- AgTi2 [#139], (101) surface plane, 14.1 Å thick: r²SCAN+SOC average DOS within approximately ±0.2 eV of the Fermi level 0.853 states/eV per atom
- S3TaTeW [#8]: HSE06+D3(BJ) average DOS within approximately ±0.2 eV of the Fermi level 0.379 states/eV per atom